First-principles data

Calculations on (Ca, Si)-codoped w-Al<sub>0.75</sub>Sc<sub>0.25</sub>N with Ca on 2.08% and Si on 2.08% of cation sites (stress-free, Al<sub>34</sub>Sc<sub>12</sub>SiCaN<sub>48</sub> SQS supercell, one configuration, monodomain) with r2SCAN+rVV10 (remark: not checked against measurements) yield a 33 component of the piezoelectric stress tensor e of 2.15 C/m², a 31 component of the piezoelectric stress tensor e of -0.68 C/m², a 15 component of the piezoelectric stress tensor e of -0.31 C/m² and an effective piezoelectric stress coefficient e<sub>31</sub>,f of a clamped film of -1.78 C/m². With r2SCAN, we obtain for Al<sub>0.75</sub>Sc<sub>0.25</sub>N (wurtzite), O content 6.25% of anion sites, compensating cation vacancies 2.08% of cation sites ((0001) film, biaxial strain ε = -2%, one Al<sub>35</sub>Sc<sub>12</sub>N<sub>45</sub>O<sub>3</sub> quasirandom cell, no domain walls) (remark: not checked against measurements) a 33 component of the piezoelectric stress tensor e of 1.51 C/m², a 31 component of the piezoelectric stress tensor e of -0.73 C/m², a 15 component of the piezoelectric stress tensor e of -0.39 C/m² and an effective piezoelectric stress coefficient e<sub>31</sub>,f of a clamped film of -1.35 C/m². Calculations on polar orthorhombic (Pca21) HfO<sub>2</sub> with Ce on 12.5% of the cation sites (biaxially strained (+2%) (111) film, one Hf<sub>28</sub>Ce<sub>4</sub>O<sub>64</sub> special quasi-random supercell, monodomain state, direction 1 the long axis and direction 3 the polar axis, with P measured from fluorite) with r2SCAN (remark: not checked against measurements) yield a 33 component of the piezoelectric stress tensor e of -1.68 C/m², a 31 component of the piezoelectric stress tensor e of -3.23 C/m², a 32 component of the piezoelectric stress tensor e of -1.79 C/m², a 15 component of the piezoelectric stress tensor e of -0.53 C/m² and a 24 component of the piezoelectric stress tensor e of 0.54 C/m². With PBEsol, we obtain for polar orthorhombic (Pca21) HfO2 with Pb on 6.25% of the cation sites and compensating vacancies on 3.12% of the O sites (stress-free, one quasi-random Hf30Pb2O62 cell, single domain, axis 1 the long one and 3 along the polarization as counted from fluorite) (remark: not checked against measurements) a 33 component of the piezoelectric stress tensor e of -1.24 C/m², a 31 component of the piezoelectric stress tensor e of -1.59 C/m², a 32 component of the piezoelectric stress tensor e of -1.57 C/m², a 15 component of the piezoelectric stress tensor e of -0.23 C/m² and a 24 component of the piezoelectric stress tensor e of 0.58 C/m². With PBEsol, we obtain for polar orthorhombic (Pca21) ZrO<sub>2</sub> with Ce on 12.5% of the cation sites (zero stress, single Zr<sub>28</sub>Ce<sub>4</sub>O<sub>64</sub> SQS, single domain, axis 1 ∥ long axis, axis 3 ∥ P (fluorite reference)) (remark: not checked against measurements) a 33 component of the piezoelectric stress tensor e of -1.67 C/m², a 31 component of the piezoelectric stress tensor e of -1.27 C/m², a 32 component of the piezoelectric stress tensor e of -1.63 C/m², a 15 component of the piezoelectric stress tensor e of -0.15 C/m² and a 24 component of the piezoelectric stress tensor e of 0.78 C/m². With r2SCAN+rVV10, we obtain for wurtzite AlN containing 41.7 at.% yttrium relative to total cations (stress-free, Al<sub>28</sub>Y<sub>20</sub>N<sub>48</sub> SQS supercell, one configuration, monodomain) (remark: not checked against measurements) a 33 component of the piezoelectric stress tensor e of 2.31 C/m², a 31 component of the piezoelectric stress tensor e of -0.79 C/m², a 15 component of the piezoelectric stress tensor e of -0.41 C/m² and an effective piezoelectric stress coefficient e<sub>31</sub>,f of a clamped film of -2.23 C/m². Calculations on polar orthorhombic (Pca21) ZrO2 with Ca on 3.12% of the cation sites and compensating vacancies on 1.56% of the O sites ((001) film at -1% biaxial strain, one quasi-random Zr31CaO63 cell, single domain, axis 1 the long one and 3 along the polarization as counted from fluorite) with r2SCAN+rVV10 (remark: not checked against measurements) yield a 33 component of the piezoelectric stress tensor e of -1.19 C/m², a 31 component of the piezoelectric stress tensor e of -0.87 C/m², a 32 component of the piezoelectric stress tensor e of -1.89 C/m², a 15 component of the piezoelectric stress tensor e of -0.10 C/m² and a 24 component of the piezoelectric stress tensor e of 0.74 C/m². With r2SCAN, we obtain for wurtzite AlN with Ga on 8.33% of the cation sites and Y on 8.33% of the cation sites (stress-free, one quasi-random Al40Ga4Y4N48 cell, single domain) (remark: not checked against measurements) a 33 component of the piezoelectric stress tensor e of 1.51 C/m², a 31 component of the piezoelectric stress tensor e of -0.58 C/m², a 15 component of the piezoelectric stress tensor e of -0.36 C/m² and an effective piezoelectric stress coefficient e<sub>31</sub>,f of a clamped film of -1.08 C/m². Calculations on polar orthorhombic (Pca21) HfO2 with Fe on 6.25% of the cation sites and compensating vacancies on 1.56% of the O sites (stress-free, one quasi-random Hf30Fe2O63 cell, single domain, axis 1 the long one and 3 along the polarization as counted from fluorite) with r2SCAN (remark: not checked against measurements) yield a 33 component of the piezoelectric stress tensor e of -1.56 C/m², a 31 component of the piezoelectric stress tensor e of -2.45 C/m², a 32 component of the piezoelectric stress tensor e of -1.76 C/m², a 15 component of the piezoelectric stress tensor e of -0.38 C/m² and a 24 component of the piezoelectric stress tensor e of 0.56 C/m². Calculations on wurtzite Al0.75Sc0.25N with Ge on 12.5% of the cation sites and compensating vacancies on 4.17% of the cation sites (stress-free, one quasi-random Al28Sc12Ge6N48 cell, single domain) with PBEsol (remark: not checked against measurements) yield a 33 component of the piezoelectric stress tensor e of 2.31 C/m², a 31 component of the piezoelectric stress tensor e of -0.47 C/m², a 15 component of the piezoelectric stress tensor e of -0.28 C/m² and an effective piezoelectric stress coefficient e<sub>31</sub>,f of a clamped film of -1.61 C/m². With LDA, we obtain for wurtzite Al<sub>0.67</sub>Sc<sub>0.33</sub>N containing 16.7 at.% boron relative to total cations ((0001) film, biaxial strain ε = -1%, one Al<sub>24</sub>Sc<sub>16</sub>B<sub>8</sub>N<sub>48</sub> quasirandom cell, no domain walls) (remark: not checked against measurements) a 33 component of the piezoelectric stress tensor e of 2.51 C/m², a 31 component of the piezoelectric stress tensor e of -0.68 C/m², a 15 component of the piezoelectric stress tensor e of -0.23 C/m² and an effective piezoelectric stress coefficient e<sub>31</sub>,f of a clamped film of -2.26 C/m². Calculations on wurtzite Al0.75Sc0.25N with Y on 16.7% of the cation sites ((0001) film at -1% biaxial strain, one quasi-random Al28Sc12Y8N48 cell, single domain) with r2SCAN (remark: not checked against measurements) yield a 33 component of the piezoelectric stress tensor e of 2.18 C/m², a 31 component of the piezoelectric stress tensor e of -0.76 C/m², a 15 component of the piezoelectric stress tensor e of -0.37 C/m² and an effective piezoelectric stress coefficient e<sub>31</sub>,f of a clamped film of -2.08 C/m².